Calculated properties

## CoNiGeSi(010) surface (Pmc2_1), 11.6-Å-thick slab
PET-OMat-S (machine-learned potential) results
γ_surf: 1.9 J m-2

## lautite (CuAsS) (Pnma), (010)-oriented surface, 7.5-Å-thick slab
LDA results
remark: doubtful: it includes the strain energy of another functional's geometry
γ_surf: 0.7 J m-2

## Ge2ScSbTe5 (Cm), (010) surface, 11.9 Å film
r2SCAN results
remark: doubtful: it includes the strain energy of another functional's geometry
γ_surf: 0.1 J m-2

## layered perovskite K2MnF4(001) surface, 13.1-Å-thick slab
MACE-MPA-0+D3(BJ) (machine-learned potential) results
γ_surf: 0.3 J m-2

## beta-Ge3N4 (P63/m), (0001) surface, 7.7 Å film
PET-OMat-S (machine-learned potential) results
γ_surf: 2.0 J m-2

## MnSeO3(100) surface (Pnma), 6.0-Å-thick slab
LDA results
remark: not the ground state; doubtful: it includes the strain energy of another functional's geometry
γ_surf: 0.7 J m-2

## Co3Ge2(11-20) surface (P-6m2), 3.9-Å-thick slab
PBEsol results
γ_surf: 1.6 J m-2

## AlSb(110) surface (F-43m), 8.7-Å-thick slab
SevenNet-0 (machine-learned potential) results
γ_surf: 0.4 J m-2

## AuCuSn2(11-20) surface (P-3m1), 4.3-Å-thick slab
PBE results
γ_surf: 0.6 J m-2

## OsCoSb4 (P2/m), (110) surface, 8.5 Å film
PET-OMat-S (machine-learned potential) results
γ_surf: 0.8 J m-2

## MnNbSi2(001) surface (P2_1), 9.5-Å-thick slab
MACE-MPA-0 (machine-learned potential) results
γ_surf: 2.1 J m-2

## ordered Sr0.5Ca0.5H2(010) surface (Pmc2_1), 6.9-Å-thick slab
PET-MAD-S 1.6 (machine-learned potential) results
γ_surf: 0.7 J m-2

## Ti2NbN3(001) surface (Immm), 9.1-Å-thick slab
PBE results
remark: doubtful: it includes the strain energy of another functional's geometry
γ_surf: 2.5 J m-2

## α-Ta2C(11-20) surface (P-3m1), 7.7-Å-thick slab
PET-OMat-S (machine-learned potential) results
γ_surf: 3.3 J m-2

## WTa2(010) surface (Fmmm), 6.9-Å-thick slab
EAM (force field) results
γ_surf: 2.2 J m-2

## Tl2CdGeTe4(100) surface (I-42m), 8.3-Å-thick slab
r2SCAN results
γ_surf: 0.2 J m-2